gas-phase dissociative ionization e⁻ + P(SiMe3)Cl2 → P(SiMe3)Cl + Cl⁺ + 2 e⁻ by CCSD(T)//ωB97X-D3(BJ) (remark: not checked against measurements) → thermochemical threshold at 0 K 16.23 eV
low-cristobalite SiO₂(101) carrying 4.9 single (Q³) SiOH groups per 100 Å², reaction O-SiH2(NHtBu)* + H2O2 → O-SiH(NHtBu)(OH)* + H2O (oxidant's insertion; following O-H* + SiH2(NHtBu)2 → O-SiH2(NHtBu)* + tBuNH2; the grafted Si is bonded to one O of the surface), in-plane supercell area of 1.63 nm² by HSE06-D3(BJ)//r2SCAN+rVV10 → calculated initial band gap Eg of the thin slab with its surface states 6.12 eV, slab HOMO energy vs. vacuum before reaction -7.12 eV, E_LUMO − E_vac of the slab before reaction -1.00 eV, calculated thin-slab band gap including surface states at the transition state 3.56 eV, calculated band gap of the thin slab after the reaction step (surface states included, any gas-phase product removed) 6.24 eV, E_HOMO − E_vac of the slab after the reaction step with any gaseous product removed -7.28 eV